When Cd2BiSbO6 (R-3) is calculated with GGA-PBEsol, the me* is 0.33 m0.
We ran r2SCAN meta-GGA on MgZnGeSe4 (I-4) and found that its me* is 0.23 m0.
We ran HSE06 hybrid DFT on Ga2B2As3Sb (Cm) and found that its me* is 0.34 m0.
We ran rVV10 on MgV2F6 (C2/m) (remark: not the ground state) and found that its me* is 0.61 m0.
When Na5HBr3F (Cm) is calculated with r2SCAN meta-GGA, the me* is 0.76 m0.
We ran r2SCAN+D3(BJ) on CdPSeTe2 (C2/m) and found that its me* is 0.36 m0.
We ran r2SCAN meta-GGA on Ca3Hf2ZrN6 (C2/m) (remark: doubtful) and found that its me* is 0.30 m0.
We ran SCAN on TiSiO4 (Pmc21) and found that its me* is 1.84 m0.
We ran HSE06 hybrid DFT on ordered Cs0.5K0.5NaTe (P4mm) and found that its me* is 0.25 m0.
We ran GGA-PBEsol on Cu2TiS3 (C2/m) (remark: doubtful: the gap is so narrow that the bands may be inverted) and found that its me* is 1.50 m0.
We ran GGA-PBEsol on ordered Zn1.5Cd0.5AlPN4 (P1) and found that its me* is 0.32 m0.
When ordered AgGa0.5Al0.5Se2 (I-4) is calculated with r2SCAN meta-GGA, the me* is 0.14 m0.
We ran DFT-LDA on ordered Mg0.75Zn0.25Se (Amm2) and found that its me* is 0.16 m0.
We ran MS1 on Li2CdSiTe4 (I-42m) (remark: doubtful) and found that its me* is 0.19 m0.
When BaSrCaS3 (C2/m) is calculated with r2SCAN meta-GGA (remark: doubtful), the me* is 0.44 m0.
When Cs3TeO4H (P-43m) is calculated with mBEEF, the me* is 1.13 m0.
When ordered Ca2SeBr0.5Cl1.5 (Cm) is calculated with GGA-PBEsol (remark: doubtful), the me* is 0.65 m0.
We ran GGA-PBEsol on KMg4SbBi2 (P4/mmm) (remark: doubtful) and found that its me* is 0.11 m0.
When GaAlNP (Cc) is calculated with mBJ, the me* is 0.39 m0.
When Al4InNAs4 (Imm2) is calculated with GGA-PBEsol (remark: doubtful: the gap is so narrow that the bands may be inverted), the me* is 0.08 m0.
We ran r2SCAN meta-GGA on Pb6SnSe7 (I4/mmm) and found that its me* is 0.14 m0.
We ran WC+SOC on NaAlS2 (P-3m1) and found that its me* is 0.46 m0.
We ran GGA-PBEsol on CsSrCO3F (P-6m2) and found that its me* is 0.51 m0.
We ran MS1 on BaAg2SiSe2S2 (Fmm2) and found that its me* is 0.21 m0.